Calculated properties

| Compound | Space group | Method | Result |
|---|---|---|---|
| MnN2H6I2 | C2/m | r2SCAN+U+rVV10 | largest spin moment within a sphere 4.20 μB |
| Cu2Fe2Sr3As4 | P2/c | r2SCAN | elastic constant (C46) 6.1 GPa |
| CuFeV4O12 | C2 | r2SCAN+U | bulk modulus 68 GPa |
| Ca5MgGa6 | Immm | r2SCAN | formation energy -0.44 eV per atom |